First-principles data

- LiCaCd<sub>3</sub>InO<sub>6</sub> (C2): DFT (r2SCAN) E<sub>form</sub> -1.80 eV atom⁻¹
- Sc5Sb2Te2 (Cmce): r²SCAN+rVV10 E<sub>form</sub> -1.10 eV atom⁻¹
- PaCo<sub>2</sub>Zn (Fm-3m): DFT (r2SCAN) E<sub>form</sub> -0.08 eV atom⁻¹
- MgBeTe2 (Pna21): DFT (r2SCAN) E<sub>form</sub> -0.73 eV atom⁻¹
- BaLuAuSe<sub>3</sub> (Cmcm): DFT (r2SCAN) E<sub>form</sub> -1.68 eV atom⁻¹
- double perovskite LiLa<sub>2</sub>SbO<sub>6</sub>: DFT (r2SCAN) E<sub>form</sub> -2.87 eV atom⁻¹
- Sr<sub>14</sub>Ni<sub>7</sub>O<sub>27</sub> (Immm): r²SCAN+U E<sub>form</sub> -2.21 eV atom⁻¹
- Mn<sub>2</sub>Si (P6<sub>3</sub>/mmc): DFT (r2SCAN) E<sub>form</sub> -0.26 eV atom⁻¹
- Ag3Ti4S8 (R3m): DFT (r2SCAN) E<sub>form</sub> -1.16 eV atom⁻¹
- YBiTiO<sub>6</sub> (P312): r²SCAN+rVV10 E<sub>form</sub> -2.58 eV atom⁻¹
- CaMgBiI (P-3m1): r²SCAN+rVV10 E<sub>form</sub> -1.12 eV atom⁻¹
- Hf15RuO32 (P1): DFT (r2SCAN) E<sub>form</sub> -3.61 eV atom⁻¹
- Ac<sub>3</sub>BC<sub>2</sub>N (Cmcm): DFT (r2SCAN) E<sub>form</sub> -0.52 eV atom⁻¹
- Nd2Ge2O7 (Fd-3m): r²SCAN+rVV10 E<sub>form</sub> -2.77 eV atom⁻¹
- HgSc2Hf2N3 (P63/mmc): DFT (LDA) E<sub>form</sub> -1.76 eV atom⁻¹
- Sr<sub>8</sub>MgV<sub>3</sub>O<sub>16</sub> (C2/m): r²SCAN+U E<sub>form</sub> -3.00 eV atom⁻¹
- monoclinic lutetium oxide: DFT (r2SCAN) E<sub>form</sub> -3.82 eV atom⁻¹; vs measured: Lu2O3 (cubic, Ia-3): formation enthalpy -1878.2 kJ/mol, or -3.8932 eV/atom (298 K)
- Bi4HgW3O16 (Cc): DFT (r2SCAN) E<sub>form</sub> -1.80 eV atom⁻¹
- SrCu<sub>2</sub>GeS<sub>4</sub> (P3<sub>1</sub>21): hybrid DFT (HSE06) E<sub>form</sub> -0.94 eV atom⁻¹
- CaZnGa4O8 (F-43m): HSEsol E<sub>form</sub> -2.13 eV atom⁻¹
- ordered Hg<sub>0.5</sub>Zn<sub>0.5</sub>SnP<sub>2</sub> (I-4): r²SCAN+rVV10 E<sub>form</sub> -0.13 eV atom⁻¹
- Ac<sub>4</sub>GaN<sub>5</sub> (Cmc2<sub>1</sub>): r²SCAN+rVV10 E<sub>form</sub> -1.21 eV atom⁻¹
- Si<sub>7</sub>C<sub>6</sub> (P-4m2): DFT (r2SCAN) E<sub>form</sub> -0.21 eV atom⁻¹
- Ti<sub>4</sub>GaC<sub>3</sub> (P6<sub>3</sub>/mmc): DFT (r2SCAN) E<sub>form</sub> -0.94 eV atom⁻¹